r2SCAN predicts that largely disordered Be3Al on amorphous HfO2 (remark: a learned potential made the glass) has a work function of the separated electrode of 4.204 eV and a work of separation W_sep without relaxation of 2.623 J/m². r2SCAN gives the interface between Sr₃Ni and amorphous ZrO₂ (remark: a learned potential made the glass) a work function of the separated electrode of 2.654 eV. r2SCAN predicts that crystalline NbRu on amorphous Al2O3 with 4.5 O/nm² between them (remark: a learned potential made the glass) has a work function of the separated electrode of 4.605 eV and a work of separation W_sep without relaxation of 2.150 J/m². r2SCAN predicts that the interface between crystalline OsRu and amorphous Al₂O₃, with 4.5 interfacial O atoms per nm² (remark: a learned potential made the glass) has a work function of the separated electrode of 5.703 eV and a work of separation W_sep without relaxation of 1.363 J/m². r2SCAN gives the interface between crystalline Nb₃TaC₄ and amorphous Al₂O₃, with 7 interfacial O atoms per nm² (remark: a learned potential made the glass) a work function of the separated electrode of 5.189 eV.